First-principles data

Formula & Space group & Theory & Result \\
\hline
Zr3Nb3Ir2 & R32 & MACE-MPA-0 (machine-learned potential) & enthalpy of formation -0.36 eV atom⁻¹ \\
Mg$_{2}$Cs$_{2}$PAs & P4mm & r2SCAN & ρ 3.858 g cm⁻³; nearest-neighbor distance averaged over all atoms 2.991 Å; a-axis lattice constant 4.573 Å; c lattice constant 8.652 Å; average of the 13 shortest interatomic distances from the Cs site 3.879 Å \\